We ran DFT-r2SCAN on a-W70B18Nb12 (remark: a learned potential made the glass; this method failed its lab check) and found that its total thermal conductivity κ_tot at T = 300 K is 5.21 W/(m·K), its electronic contribution to the thermal conductivity at 300 K is 4.65 W/(m·K) and its lattice thermal conductivity at 300 K is 0.56 W/(m·K).
When a-W48Zr38Al14 is calculated with DFT-r2SCAN (remark: a learned potential made the glass; this method failed its lab check), the total thermal conductivity κ_tot at T = 300 K is 5.11 W/(m·K), the electronic contribution to the thermal conductivity at 300 K is 4.62 W/(m·K) and the lattice thermal conductivity at 300 K is 0.49 W/(m·K).